clean Mo(110), reaction ZnEt2 → C4H9Zn* + H* (by C-H scission; ZnEt2 = diethylzinc) at a full inhibitor layer of butanethiol (bound by BuSH → C4H9S* + ½ H2; 5.9 per nm²), 1.54 nm² periodic slab, gas held at 10 Pa by transition-state theory on optB88-vdW//r²SCAN+rVV10 (remark: not checked against measurements; from a constrained structure, not a true saddle; other bonds change too; the inhibitors move aside, over an unknown barrier; the top may be a constrained point on the way into the layer; with estimated vibrations) → log k_b (base 10, backward reaction, s⁻¹) at 250 °C -0.3
clean Cu(111), reaction C6H5S* + H2 → PhSH + H* at a full inhibitor layer of benzenethiol (bound by PhSH → C6H5S* + ½ H2; 5.4 per nm²), 1.48 nm² periodic slab, gas held at 10 Pa by transition-state theory on r²SCAN+rVV10 (remark: this method missed its lab check on layers' densities and losses; a higher saddle may lie on the way; may be too slow, as its settled product isn't used) → log k_b (base 10, backward reaction, s⁻¹) at 250 °C 7.8, log10 of the reaction probability per surface collision at 250 °C -10.8
amorphous Al2O3 film surface with an areal OH density of 7.2/nm², reaction O-H* + AsH3 → O-AsH2* + H2 (with that O pulled off the surface in the product's settled form, so that the unit has no bond to the surface), 1.11 nm² periodic slab, gas held at 10 Pa by transition-state theory on rev-vdW-DF2//r²SCAN+rVV10 (remark: this method missed its lab check on sticking probabilities; a lower path may exist; a product has no bond to the surface, and might desorb; includes a surface proton's move; one patch of a glass that a learned potential made; the slab has a lower form) → log k_b (base 10, backward reaction, s⁻¹) at 250 °C -0.2
clean Ru(10-10), reaction Hf(NMe2)4 → C8H23HfN4* + H* (by C-H scission; Hf(NMe2)4 = tetrakis(dimethylamido)hafnium) at a full inhibitor layer of (dimethylamino)trimethylsilane (bound by SiMe3(NMe2) → SiC5H14N* + ½ H2; 2.2 per nm²), 0.92 nm² periodic slab, gas held at 10 Pa by transition-state theory on rev-vdW-DF2//r²SCAN+rVV10 (remark: not checked against measurements; its electronic state is in doubt; r2SCAN+rVV10's magnetism here may be an artefact; with estimated vibrations) → log k_b (base 10, backward reaction, s⁻¹) at 250 °C 9.7, log10 of the reaction probability per surface collision at 250 °C -9.7